Q: What does DFT-PBE give for Ba3 O9 Sr1 Ta2 (P-3m1) (no spin)?
A: The shear modulus is 52 GPa and the Young's modulus is 130 GPa.

Task: estimate the r2SCAN+U result for CaCo2O4 (Fd-3m).
Answer: shear modulus 39 GPa and Young's modulus 109 GPa

Task: estimate the DFT-r2SCAN result for Bi1 O6 Sr2 V1 (Cmc2$_{1}$).
Answer: shear modulus 26 GPa and Young's modulus 68 GPa

Q: What does r2SCAN+rVV10 give for Ra4Ba2Au3As3 (P-3m1)?
A: The shear modulus is 14 GPa and the Young's modulus is 37 GPa.